Simulation summary

According to the Bethe-Salpeter equation (on r2SCAN's bands), rhombohedral sodium azide has a S1 exciton binding energy (BSE) of 4.047 eV, an energy of the first bright exciton relative to the lowest singlet exciton of 3162 meV and a ΔEST of 1020.8 meV. According to the Bethe-Salpeter equation (on r2SCAN's bands), potassium dithionate in #150 (gap: G0W0) has a S1 exciton binding energy (BSE) of 2.800 eV, an energy of the first bright exciton relative to the lowest singlet exciton of 1084 meV, an energy of the first non-dark singlet exciton relative to the lowest singlet of 1082 meV, a total oscillator strength of the lowest bright exciton of 2.52 per nm³, a lowest bright exciton oscillator strength for optimally polarised light of 7.6 per nm³ and a ΔEST of 861.9 meV. At the the Bethe-Salpeter equation (on r2SCAN's bands) level, CsRbCl2 in #225 shows a S1 exciton binding energy (BSE) of 0.854 eV, an energy of the first bright exciton relative to the lowest singlet exciton of 0.000 meV, an energy of the first non-dark singlet exciton relative to the lowest singlet of 0.000 meV, a total oscillator strength of the lowest bright exciton of 12.71 per nm³, a lowest bright exciton oscillator strength for optimally polarised light of 12.7 per nm³ and a ΔEST of 194.7 meV. At the the Bethe-Salpeter equation (on r2SCAN's bands) level, BaPtH4 in C2/c shows a S1 exciton binding energy (BSE) of 0.517 eV, an energy of the first bright exciton relative to the lowest singlet exciton of 0.000 meV, a total oscillator strength of the lowest bright exciton of 3.86 per nm³, a lowest bright exciton oscillator strength for optimally polarised light of 11.6 per nm³ and a ΔEST of 584.4 meV.